We ran PBE0-D3(BJ)//ωB97X-D3(BJ) on the gas-phase ligand exchange MoO2(acac)2 + BH3 → MoH(O)2(acac) + BH2OC(CH3)(CHC(CH3)(O)) (acac: acetylacetonate) (remark: not checked against measurements) and found that its transition-state enthalpy at 298 K (relative to the separated reactants, singlet path, step 2 of 2) is -9.8 kJ/mol. We ran PBE0-D3(BJ)//ωB97X-D3(BJ) on the gas-phase ligand exchange Rh(acac)(cod) + BCl3 → Rh(cod)Cl + BCl2OC(CH3)(CHC(CH3)(O)) (acac: acetylacetonate, cod: 1,5-cyclooctadiene) (remark: not checked against measurements) and found that its transition-state enthalpy at 298 K (relative to the separated reactants, singlet path, step 1 of 2) is -7.8 kJ/mol. We ran PW6B95-D3(BJ)//ωB97X-D3(BJ) on the gas-phase protolysis ScCp3 + N2H4 → Sc(NH2NH)Cp2 + CpH (remark: the same calculation in ωB97M-V missed its lab check on activation energies) and found that its transition-state enthalpy at 298 K (relative to the separated reactants, singlet path, step 1 of 2) is 8.5 kJ/mol. When gas-phase ligand exchange between Ni(CH2CHCH2)2 and SiH3N(CH3)2 to give Ni(CH2CHCH2)(N(CH3)2) and SiH3CH2CHCH2 is calculated with ωB97M-V//ωB97X-D3(BJ) (ωB97X-V for some structures) (remark: not checked against measurements), the transition-state enthalpy at 298 K (relative to the separated reactants, singlet path, step 2 of 2) is 101.4 kJ/mol. We ran CCSD(T)//ωB97X-D3(BJ) on gas-phase silyl group transfer between IrCl(CO)3 and SiH2Cl2 producing Ir(SiHCl2)(CO)3 and HCl (remark: not checked against measurements; its basis overbinds saddles with such heavy atoms, so the barrier is probably too low) and found that its transition-state enthalpy at 298 K (relative to the separated reactants, singlet path, step 2 of 2) is 50.1 kJ/mol. We ran ωB97M-V//ωB97X-D3(BJ) on the gas-phase reaction MoH2Cp2 + Si(CH3)(OSiH3)3 → MoH2(CH3)Cp + Si(OSiH3)3(cyclo[CHCHCHCHCH]) (second reactant: a molecular model of a methyl; surface modeled: a low-k organosilicate) (remark: not checked against measurements) and found that its transition-state enthalpy at 298 K (relative to the separated reactants, singlet path, step 1 of 2) is 327.6 kJ/mol. When the gas-phase ligand exchange TaCp(CO)4 + AlH3 → TaH(CO)4 + AlH2Cp is calculated with PBE0-D3(BJ)//ωB97X-D3(BJ) (remark: not checked against measurements), the transition-state enthalpy at 298 K (relative to the separated reactants, singlet path, step 1 of 2) is 56.0 kJ/mol. We ran r²SCAN-D4//ωB97X-D3(BJ) on the gas-phase oxidative addition TaHCp2 + SiH4 → TaH2(SiH3)Cp2 (remark: the same calculation in ωB97M-V missed its lab check on activation energies; one step's saddle wasn't found in DFT; strong spin-orbit coupling is left out) and found that its transition-state enthalpy at 298 K (relative to the separated reactants, triplet path, step 1 of 2) is 73.4 kJ/mol. When the gas-phase addition CrO2Cl2 + NH3 → Cr(NH2O)(OH)Cl2 is calculated with r²SCAN-D4//ωB97X-D3(BJ) (remark: not checked against measurements; part of the path wasn't followed, so the barrier may be higher), the transition-state enthalpy at 298 K (relative to the separated reactants, triplet path, step 2 of 2) is 87.0 kJ/mol. When the gas-phase protolysis IrF6 + CH3SH → Ir(CH3S)F5 + HF is calculated with r²SCAN-D4//ωB97X-D3(BJ) (remark: the same calculation in ωB97M-V missed its lab check on activation energies; one step's saddle wasn't found in DFT; strong spin-orbit coupling is left out), the transition-state enthalpy at 298 K (relative to the separated reactants, quartet path, step 2 of 2) is 54.3 kJ/mol. We ran PBE0-D3(BJ)//ωB97X-D3(BJ) on the gas-phase ligand exchange Co(CH2CHCH2)(CO)3 + TiCl4 → CoCl(CO)3 + Ti(CH2CHCH2)Cl3 (remark: not checked against measurements) and found that its transition-state enthalpy at 298 K (relative to the separated reactants, triplet path, step 2 of 2) is 50.9 kJ/mol. When the gas-phase oxygen atom transfer reaction CuI + N2O → CuOI + N2 is calculated with PBE0-D3(BJ)//ωB97X-D3(BJ) (remark: the same calculation in ωB97M-V missed its lab check on activation energies; a far lower saddle may exist), the transition-state enthalpy at 298 K (relative to the separated reactants, triplet path, step 2 of 2) is 146.4 kJ/mol. When the gas-phase ligand exchange Hf(N(CH3)2)3Cp + BH3 → HfH(N(CH3)2)2Cp + BH2N(CH3)2 is calculated with PW6B95-D3(BJ)//ωB97X-D3(BJ) (remark: not checked against measurements), the transition-state enthalpy at 298 K (relative to the separated reactants, singlet path, step 2 of 2) is -130.1 kJ/mol. When the gas-phase oxidative addition of SiHCl3 to RhCl(CO) to form RhH(SiCl3)Cl(CO) is calculated with PBE0-D3(BJ)//ωB97X-D3(BJ) (remark: the same calculation in ωB97M-V missed its lab check on activation energies), the transition-state enthalpy at 298 K (relative to the separated reactants, triplet path, step 2 of 2) is 41.5 kJ/mol. When the gas-phase ligand-exchange reaction WHF5 + BH3 → WH2F4 + BH2F is calculated with PBE0-D3(BJ)//ωB97X-D3(BJ) (ωB97X-V for some structures) (remark: not checked against measurements), the transition-state enthalpy at 298 K (relative to the separated reactants, singlet path, step 2 of 2) is -58.1 kJ/mol. We ran ωB97M-V//ωB97X-D3(BJ) on the gas-phase reaction of Pt(acac)2 with SiH2Cl2 to form Pt(SiHCl2)(acac) and acetylacetone (Hacac) (Hacac: acetylacetone (enol), acac: acetylacetonate) (remark: not checked against measurements) and found that its transition-state enthalpy at 298 K (relative to the separated reactants, singlet path, step 1 of 2) is 101.7 kJ/mol. When the formation of Cu(C2H5)(acac) and Al(C2H5)2(acac) from Cu(acac)2 and Al(C2H5)3 by gas-phase ligand exchange (acac: acetylacetonate) is calculated with PW6B95-D3(BJ)//ωB97X-D3(BJ) (remark: not checked against measurements; a far lower saddle may exist), the transition-state enthalpy at 298 K (relative to the separated reactants, doublet path, step 1 of 2) is -27.5 kJ/mol. When the gas-phase oxidative addition Rh(EtCp) + CH4 → RhH(EtCp)(CH3) is calculated with r²SCAN-D4//ωB97X-D3(BJ) (remark: the same calculation in ωB97M-V missed its lab check on activation energies), the transition-state enthalpy at 298 K (relative to the separated reactants, singlet path, step 2 of 2) is -26.0 kJ/mol. When the gas-phase protolysis RhF6 + CH3SH → Rh(CH3S)F5 + HF is calculated with PW6B95-D3(BJ)//ωB97X-D3(BJ) (remark: the same calculation in ωB97M-V missed its lab check on activation energies; DFT didn't confirm the whole path), the transition-state enthalpy at 298 K (relative to the separated reactants, quartet path, step 2 of 2) is -203.1 kJ/mol. When the gas-phase silylation Ir(acac)(COD) + SiH2Cl2 → Ir(SiHCl2)(COD) + Hacac (Hacac: acetylacetone (enol), acac: acetylacetonate, cod: 1,5-cyclooctadiene) is calculated with ωB97M-V//ωB97X-D3(BJ) (remark: not checked against measurements), the transition-state enthalpy at 298 K (relative to the separated reactants, singlet path, step 2 of 2) is 40.3 kJ/mol. When the gas-phase ligand exchange Sc(Me-amd)3 + BH3 → ScH(Me-amd)2 + BH2N(C(CH3)(NCH3))(CH3) (Me-amd: N,N'-dimethylacetamidinate) is calculated with PBE0-D3(BJ)//ωB97X-D3(BJ) (remark: not checked against measurements; a lower saddle may exist), the transition-state enthalpy at 298 K (relative to the separated reactants, singlet path, step 1 of 2) is -10.3 kJ/mol. When the gas-phase ligand exchange Ti(N(CH3)2)3Cp + AlH3 → TiH(N(CH3)2)3 + AlH2Cp is calculated with PBE0-D3(BJ)//ωB97X-D3(BJ) (remark: not checked against measurements), the transition-state enthalpy at 298 K (relative to the separated reactants, singlet path, step 1 of 2) is -1.5 kJ/mol. When the gas-phase protolysis Ru(C2H5)Cp(CO)2 + H2O2 → Ru(OOH)Cp(CO)2 + C2H6 is calculated with PW6B95-D3(BJ)//ωB97X-D3(BJ) (remark: the same calculation in ωB97M-V missed its lab check on activation energies), the transition-state enthalpy at 298 K (relative to the separated reactants, singlet path, step 1 of 2) is 158.5 kJ/mol. When the gas-phase ligand exchange Nb((CH3)3CN)(N(CH3)2)3 + BCl3 → Nb((CH3)3CN)(N(CH3)2)2Cl + BCl2N(CH3)2 is calculated with r²SCAN-D4//ωB97X-D3(BJ) (remark: not checked against measurements), the transition-state enthalpy at 298 K (relative to the separated reactants, singlet path, step 2 of 2) is -139.8 kJ/mol. We ran r²SCAN-D4//ωB97X-D3(BJ) on the gas-phase oxygen transfer Ir(hfac)(CO)2 + N2O → IrO(hfac)(CO)2 + N2 (hfac: hexafluoroacetylacetonate) (remark: the same calculation in ωB97M-V missed its lab check on activation energies; a far lower saddle may exist) and found that its transition-state enthalpy at 298 K (relative to the separated reactants, singlet path, step 1 of 2) is 165.2 kJ/mol.